According to RPBE on rescaled rev-vdW-DF2 geometries, Ni-terminated δ-Ni2Si(100) with S substituted for one Si atom 3.1 Å below the surface (axes b < a < c) (remark: the same calculation in rev-vdW-DF2 missed its lab check on pure metals) has a seg. energy (ref. like site at depth 3.5 Å, negative favors this site) of -0.07 eV.